Crystal & Symmetry & System & Method & Remark & Result \\
\hline
SrFe$_{2}$S$_{4}$ & I422, tetragonal & - & DFT-r2SCAN & - & shear modulus 23 GPa; Young modulus 57 GPa \\
Ir$_{2}$Zn$_{3}$Sn$_{5}$ & C2/c, monoclinic & compare: mixture & DFT-PBEsol & - & PBEsol equilibrium volume 20.61 Å^3/atom; PBEsol formation enthalpy ΔH$_{f}$ at 0 K -0.216 eV/atom \\
ScTiFe$_{3}$Si(20$\bar{2}$1) & P6$_{3}$mc, hexagonal & - & DFT-r2SCAN & - & surface formation energy 2.3 J m⁻² \\
TiTa2AgZnSn2Ge & P4mm & - & DFT-r2SCAN & - & total magnetic moment per atom 0.0 μ_B/atom \\
MnVO$_{3}$ & Cc, monoclinic & - & r2SCAN+U & - & shear modulus 73 GPa; Young modulus 189 GPa \\
ZnRh$_{2}$SnO$_{6}$ & R3, rhombohedral & - & r2SCAN+rVV10 & - & total magnetic moment per atom 0.0 μ_B/atom \\
Ni$_{6}$MoO$_{9}$ & R$\bar{3}$, rhombohedral & - & r2SCAN+U & - & calculated VBM–CBM gap 2.1 eV \\
Mg3B6C8 & P63 & - & DFT-r2SCAN & - & total magnetic moment per atom 0.0 μ_B/atom \\
V$_{3}$Mn$_{4}$C$_{5}$ & P$\bar{3}$m1, trigonal & - & DFT-r2SCAN & - & cell volume per atom 10 Å^3/atom \\
InZr$_{2}$TiN$_{5}$ & P2$_{1}$, monoclinic & - & DFT-r2SCAN & - & cell volume per atom 12 Å^3/atom \\
Mg2Cr3VTe8 & R-3m & - & r2SCAN+rVV10 & - & max. atomic moment 3.20 Bohr magnetons; μ_0M_s 0.33 T; unsigned degree of spin polarisation at E$_{F}$ 97 %; lowest energy among non-FM spin configurations, referenced to FM 19 meV per magnetic atom \\
RuO$_{3}$ & Pm$\bar{3}$m, cubic & - & DFT-r2SCAN & - & formation energy from the elements -0.7 eV/atom \\
Cu3MgSi4O12 & Pmna & - & r2SCAN+U & - & calculated VBM–CBM gap 2.8 eV \\
HgZn2O3 & P-62m & - & r2SCAN+rVV10 & - & formation energy from the elements -1.0 eV/atom \\
Fe$_{5}$Pt & P$\bar{3}$m1, trigonal & - & DFT-r2SCAN & - & crystal density 10.45 g/cc; energy above the convex hull of competing phases -2 meV atom⁻¹; atomization energy per atom 4.99 eV/atom; DOS at the Fermi level 0.32 per eV per atom \\
Mn$_{2}$FeIr(2 1 2) & P4/mmm, tetragonal & - & DFT-r2SCAN & - & work function 4.4 eV \\
BiCuNi2O6 & Pc & - & r2SCAN+U+rVV10 & - & crystal density 7.85 g/cc; energy above the convex hull of competing phases 40 meV atom⁻¹ \\
Ca$_{2}$NiH$_{6}$ & I4/mmm, tetragonal & - & DFT-r2SCAN & - & shear modulus 55 GPa; Young modulus 129 GPa \\
DyNiPtO$_{4}$ & P1, triclinic & - & r2SCAN+U & 4f moments left out & max. atomic moment 1.67 Bohr magnetons; μ_0M_s 0.03 T; unsigned degree of spin polarisation at E$_{F}$ 35 %; lowest energy among non-FM spin configurations, referenced to FM -11 meV per magnetic atom \\
PrY$_{3}$H$_{6}$ & R$\bar{3}$m, rhombohedral & - & r2SCANh & 4f levels left out & calculated VBM–CBM gap 0.0 eV \\
Sc2SbTe5 & P3m1 & - & r2SCAN+rVV10 & - & total magnetic moment per atom 0.0 μ_B/atom \\
Mg$_{2}$MnSnO$_{6}$ & C2/m, monoclinic & - & r2SCAN+U+rVV10 & - & formation energy from the elements -2.3 eV/atom \\
FeNiAs & P4/nmm, tetragonal & - & DFT-PBEsol & the magnetic order is undecided & total magnetic moment per atom 0.0 μ_B/atom \\
Ti$_{2}$NiB$_{3}$(0001) & R$\bar{3}$m, rhombohedral & spin polarization neglected & DFT-r2SCAN & - & work function 4.1 eV \\